## Hf6CN2 in No. 162
r²SCAN results
theoretical bandgap energy: 0.0 eV

## Ag2InBi3 in Amm2, +1% biaxial strain in the (001) plane
r²SCAN results
longest Bi bond length in the first coordination shell: 3.588 Å

## Cd3ZnS2Te2 in P3m1
Stillinger-Weber (force field) results
volume: 28 Å³ per atom

## ordered HfRhGa0.5Al0.5 in No. 187
MACE-MPA-0 (machine-learned potential) results
formation energy from the elements: -0.8 eV per atom

## Nb2MoGa2 in No. 127
GGA-PBEsol results
N(E) within ~0.2 eV of EF: 0.360 states/eV per atom

## ordered Hf0.5Zr0.5C in No. 164
WC results
remark: doubtful: it includes the strain energy of another functional's geometry
ΔE vs. P63/mmc order: 5.512 meV per atom

## CdBiAsO5 in No. 2, -3% biaxial strain in the (001) plane
GGA-PBEsol results
total energy per atom referenced to zero strain: 10.52 meV per atom
mean in-plane stress σ∥ (positive = tensile): -3.844 GPa

## Mn2Co3Pt2Ni in I-4m2
GGA-PBEsol results
volume: 12 Å³ per atom

## Nb5W4Co in No. 123
BEEF-vdW results
theoretical bandgap energy: 0.0 eV

## Ti2Ni4ZnAl in No. 164, -1.2% uniaxial strain along [1-100]
HSE results
volume: 13 Å³ per atom

## BiOF in R-3m
r2SCAN0 results
theoretical smallest direct gap: 5.573 eV
measured: BiOF (P4/nmm): band gap 3.6 eV (approximate value)

## ordered GeSe0.5Te0.5, 2D slab, -1.5% biaxial strain in its plane
N12-SX results
remark: doubtful: it relaxed to a cell whose proportions differ from the given one's by over 8%
EA: 3.1 eV

## ethenetetracarbonitrile in No. 221
OFR2 results
remark: doubtful: it includes the strain energy of another functional's geometry
energy relative to the P21/c phase: -347.6 meV per atom

## Ge3TeSeS4, 2D slab
HSE06@PBE results
remark: doubtful
EA: 5.4 eV

## Ag5Al2 in No. 139, at 5 GPa
r²SCAN results
remark: doubtful: the k-mesh, or the interpolation on it, may be too coarse
lattice parameter a: 3.142 Å
unit-cell edge length c: 22.46 Å

## VIrRhCo in No. 47, at 4 GPa
DFT-LDA results
volume: 12 Å³ per atom